monoclinic Ba2Sr2Ga3 intermetallic [C2/m] was studied in r²SCAN, where its interband ε2 (3 eV) equals 6.2 and its interband ε2 (5 eV) equals 3.5.